Simulation summary

TaNb2Ga (P4_2/mmc) was studied in PBEsol, where its ΔHf equals -0.18 eV per atom.
Ti5Sn2H8 (P4/mmm) was studied in anisotropic Eliashberg theory in PBEsol, where its superconducting transition temperature from anisotropic Eliashberg theory equals 0.8 K.
Co3AlO6 (I4_1/amd) was studied in Boltzmann equation in r2SCAN, where its ratio of coherence conductivity κc to total lattice thermal conductivity κL at 300 K (BTE with the r2SCAN functional) equals 0.96 %, its ratio of maximum to minimum directional lattice thermal conductivity at 300 K from the Boltzmann transport equation with the r2SCAN functional equals 1.40, its worst-direction phonon thermal conductivity kph at 300 K (Boltzmann transport, r2SCAN) equals 48.19 W/mK, its mean relative spectral width of the phonon modes at 300 K from Boltzmann transport theory at the r²SCAN level equals 0.26 %, its κl,avg (300 K, phonon BTE, r2SCAN) equals 61.09 W/mK and its isotropically averaged lattice contribution to the thermal conductivity for a crystallite size of 20 nm at 300 K (DFT, r2SCAN) equals 8.3 W/mK.
Within r2SCAN+rVV10, NO2F (Cc) is found to have a total magnetic moment per atom of 0.00 Bohr magnetons per atom.